compound	space group	system	theory	result
Y2SeTe2	P-6m2	on the lattice of Y2STe2	PBE	mean distance to the closest neighbouring atom 2.911 Å; mean distance between the selenium site and the 3 closest atoms 2.586 Å
NbTi3O8	Pmm2, No. 25	+4.5% [010]/[100] shear strain	PBEsol	mean distance to the closest neighbouring atom 1.869 Å; shortest O–neighbor distance in the first coordination shell 1.791 Å; d_max from O to its first coordination shell 2.034 Å
Fe2Co2MnNi	P4/mmm, No. 123	in the unit cell of Fe2Co2PtNi	PBE	mean distance to the closest neighbouring atom 2.485 Å; mean distance between the manganese site and the 14 closest atoms 2.701 Å
InGaZnO4	R3m, No. 160	ε_biax = +2% in the (0001) plane, all other strains zero	PBEsol	mean distance to the closest neighbouring atom 2.009 Å; shortest O–neighbor distance in the first coordination shell 1.954 Å; d_max from O to its first coordination shell 2.226 Å
YInTe2Cl2	-	2D slab, both in-plane lattice constants changed by +4.8%	PBE	mean distance to the closest neighbouring atom 2.710 Å; geometric thickness (center to center of the outermost atoms) 3.333 Å; shortest Y–neighbor distance in the first coordination shell 2.674 Å; d_max from Y to its first coordination shell 3.226 Å
Sc4AlN5	R-3m, No. 166	ε_biax = -3.6% in the (0001) plane, all other strains zero	PBE	mean distance to the closest neighbouring atom 2.152 Å; shortest Al–neighbor distance in the first coordination shell 2.075 Å; d_max from Al to its first coordination shell 2.075 Å
InSc2GaN4	I-4m2	+3% shear strain between [100] and [001]	PBE	mean distance to the closest neighbouring atom 2.172 Å; shortest In–neighbor distance in the first coordination shell 2.265 Å; d_max from In to its first coordination shell 2.306 Å
InAsO4	P3121, No. 152	in the unit cell of InPO4	r2SCAN	mean distance to the closest neighbouring atom 1.754 Å; mean distance between the arsenic site and the 4 closest atoms 1.697 Å
CrOCl	-	sheet	PBEsol	mean distance to the closest neighbouring atom 2.079 Å; geometric thickness (center to center of the outermost atoms) 5.041 Å; a-axis lattice constant 3.160 Å; b lattice parameter 3.834 Å; mean distance between the chromium site and the 4 closest atoms 1.990 Å
MnP-type IrSi	Pnma	+6.75% shear strain between [100] and [010]	PBE	mean distance to the closest neighbouring atom 2.397 Å; shortest Ir–neighbor distance in the first coordination shell 2.397 Å; d_max from Ir to its first coordination shell 2.693 Å
InAlAsSb	Pmm2, No. 25	in the unit cell of InGaAsSb	PBE	mean distance to the closest neighbouring atom 2.623 Å; mean distance between the aluminum site and the 4 closest atoms 2.620 Å
Al12Sb3PAs8	Cm	+1.5% biaxial strain in the (001) plane, other dimensions held	PBE	mean distance to the closest neighbouring atom 2.512 Å; shortest P–neighbor distance in the first coordination shell 2.425 Å; d_max from P to its first coordination shell 2.478 Å
CaY	Pm-3m	-3% uniaxial strain along [110], other dimensions held	PBE	mean distance to the closest neighbouring atom 3.521 Å; shortest Ca–neighbor distance in the first coordination shell 3.521 Å; d_max from Ca to its first coordination shell 3.593 Å
BiNbTe5	Pm, No. 6	in the unit cell of TaNbTe5	PBE	mean distance to the closest neighbouring atom 2.782 Å; mean distance between the bismuth site and the 6 closest atoms 3.151 Å
CoNi3Si8	P4/mmm, No. 123	+1.12% [110]/[001] shear strain	LDA	mean distance to the closest neighbouring atom 2.289 Å; shortest Si–neighbor distance in the first coordination shell 2.286 Å; d_max from Si to its first coordination shell 2.687 Å
Cd3HgS3Se	P3m1, No. 156	+1.2% [1-100]/[11-20] shear strain	PBE	mean distance to the closest neighbouring atom 2.593 Å; shortest Se–neighbor distance in the first coordination shell 2.669 Å; d_max from Se to its first coordination shell 2.695 Å